First-principles data

When Al2Ag2Mg in C2/m (+2.4% biaxial strain parallel to (001)) is calculated with LDA, the volume is 17 Å³/atom.

When RhRuSr2Ge2 in P-4m2 is calculated with PBEsol, the phonon-limited resistivity at 300 K is 43 μΩ cm.

We ran r2SCAN on AlSc6N7 in R-3 and found that its hole mass (harmonic mean over directions) is 0.379 m_e.

We ran r2SCAN on Rh3Ca2 in Immm and found that its density is 6.351 g/cm³, its mean distance to the nearest neighbour is 2.703 Å, its lattice constant a is 4.452 Å, its lattice constant b is 5.090 Å, its lattice constant c is 8.973 Å and its mean distance from the Rh site to its first shell of neighbours is 2.823 Å.